{"formula": "m-ZrO2", "case": "N replacing O, charge 0, spin 1/2, on the O site with 3 Zr at a mean 2.09 Å, about C1 symmetry, nucleus: Zr with 6 O at 2.04 to 2.27 Å and 1 N at 2.20 Å, 2.2 Å from the atom with the most spin", "xc": "PBEsol on HSE06 geometries", "remark": "this charge is never the stable one; the isotropic part is numerically unsure by about 3 MHz; the isotropic part lacks core polarization", "isotropic ⁹¹Zr HFCC [MHz]": 7.71}